DFT results

At the r2SCAN+rVV10 level, CrSBr (#59) (T/K = 600) shows a lattice thermal conductivity (a) of 8.9 W/(m K), a lattice thermal conductivity (b) of 4.7 W/(m K) and a lattice thermal conductivity (c) of 0.48 W/(m K).